According to r2SCAN, a neutral vacancy on the Ag sublattice (next to 10 Ag and 2 Al) in Ag$_{7}$Al in C2/m (32-atom cell) has a density of states within about 0.4 eV of the Fermi level of 0.283 states/eV per atom.
According to MACE-MPA-0 (machine-learned potential), Ni at the Co position in Zr$_{3}$Co$_{4}$Ge$_{4}$ in C2/m (1 in 12) has a substitution energy of -0.31 eV.